Computed values

r2SCAN meta-GGA gives GdLu3O6 (space group Pm) a thermal-conductivity-weighted median phonon mean free path at 300 K from r2SCAN BTE calculations of 41.3 nm and a Γ_4ph/Γ_total of heat-carrying phonons at 300 K (r2SCAN, BTE) of 11.6 %.
HSE06 hybrid DFT predicts that Ti3TeO8 (space group P2/c) has a high-frequency dielectric constant ε∞ of 5.71, a wavenumber of the lowest optical phonon at the Γ point of 48 1/cm and a highest zone-centre phonon wavenumber with the longitudinal-optical (LO) correction of 854 1/cm.
r²SCAN+rVV10 predicts that Mg2SnS4 (space group P2/m) (temperature: 300) has a lattice contribution to the c-axis thermal conductivity at 300 K from Boltzmann transport theory at the r2SCAN level of 2.11 W m-1 K-1.
Experiment gives MgAl2O4 (Fd-3m) a linear thermal expansion coefficient of 7.6 10⁻⁶/K (cubic, 298 K). r2SCAN meta-GGA gives magnesium aluminium oxide spinel (space group Fd-3m) a r²SCAN fraction of the positive part of CTE(300 K) compensated by modes with γi < 0 of 2 % and a r2SCAN full-QHA average linear CTE at 300 K of 5.8 ppm/°C.
In the lab, AlSb (F-43m) shows a formation enthalpy of -12.034 kcal/mol, or -0.26092 eV/atom (298 K). r²SCAN+rVV10 gives wurtzite aluminium antimonide (space group P63mc) an E_f of -0.23 eV/atom.
strained cells' stresses (r²SCAN) predicts that NaCu7Ti2Se8 (space group P-4m2) (temperature: 300, bands: hse06, carriers: electrons, doping: 19) has a longitudinal modulus CL as entered in AMSET of 86 GPa.
r2SCAN meta-GGA gives Ta4MoReN4 (space group P4/mmm) an E_f of -1.02 eV/atom.
r²SCAN+rVV10 gives bismuth copper oxysulfide (space group P4/nmm) an atomic volume of 15.8 Å³ per atom.
HSE06 hybrid DFT predicts that Ca2Ge7O16 (space group P-4b2) has a magnetization M of 0.00 μB/atom.
r2SCAN meta-GGA predicts that La6MgCo2 (space group Immm) has an E_f of -0.04 eV/atom.
r²SCAN+rVV10 gives RbPrCdSe3 (011) (space group Cmcm) a surface energy γ of 0.48 J m⁻².
r2SCAN meta-GGA gives ordered ZnSn0.5Ge0.5As2 (space group I-4) an atomic volume of 23.9 Å³ per atom.
HSE06 hybrid DFT predicts that Tl2Ta3NbO11 (space group C2/c) has a theoretical direct gap Eg^dir of 3.12 eV.
r2SCAN meta-GGA predicts that ScMg3Al4B16 (space group P6/mmm) has an E_f of -0.27 eV/atom.
r2SCAN meta-GGA gives ScTi2W2MoC6 (space group P63/mmc) a calculated density of 8.99 g/cm3, a ΔE vs. competing phases of 11 meV/atom, a cohesive energy (E_coh) of 7.28 eV/atom and a DOS at EF of 0.33 per eV per atom.
r2SCAN meta-GGA predicts that Ac2Hf2O5S2 (space group I4/mmm) has a magnetization M of 0.00 μB/atom.